DFT results

Fe2LuSi2 (001) surface (I4/mmm, #139); r²SCAN; non-dissociative NH3 adsorption energy with the r2SCAN functional: -1.09 eV
CuScGe2 (001) surface (P4/nmm, #129); r²SCAN; non-dissociative NH3 adsorption energy with the r2SCAN functional: -1.02 eV